Computed values

IrRh2Zn (I-4m2) was studied in r²SCAN, where its electronic DOS in a window of about ±0.2 eV centered on the Fermi energy equals 0.650 states/eV per atom and its average v_F equals 3.723 10⁵ m/s.
Within GGA-PBEsol, the (11-20) surface of Ba2Au2SnAs (P-6m2) (9.2 Å film) is found to have an electronic DOS in a window of about ±0.2 eV centered on the Fermi energy of 0.642 states/eV per atom.
the Ag3CaSr2(11-20) surface (P-3m1, #164) (8.0 Å film) was studied in HSE, where its electronic DOS in a window of about ±0.2 eV centered on the Fermi energy equals 0.602 states/eV per atom.
the Ag3Pt2(101) surface (I4/mmm, #139) (11.0 Å film) was studied in r²SCAN, where its electronic DOS in a window of about ±0.2 eV centered on the Fermi energy equals 0.446 states/eV per atom.
the InNbS2(11-20) surface (P-6m2, #187) (9.8 Å film) was studied in optB86b-vdW (remark: doubtful), where its electronic DOS in a window of about ±0.2 eV centered on the Fermi energy equals 0.390 states/eV per atom.
Within TASK, WZr2Ge2 (P4/mbm, #127) is found to have an electronic DOS in a window of about ±0.2 eV centered on the Fermi energy of 0.257 states/eV per atom.
The (010) surface of Nb2AsP (Imm2) (15.3 Å film) was studied in r²SCAN, where its electronic DOS in a window of about ±0.2 eV centered on the Fermi energy equals 0.430 states/eV per atom.
The (110) surface of Fe2Ir (C2/m) (7.9 Å film) was studied in r²SCAN, where its electronic DOS in a window of about ±0.2 eV centered on the Fermi energy equals 0.705 states/eV per atom, its spin polarization near the Fermi level equals -41.07 % and its largest single-site spin moment (m_max) equals 3.287 Bohr magnetons.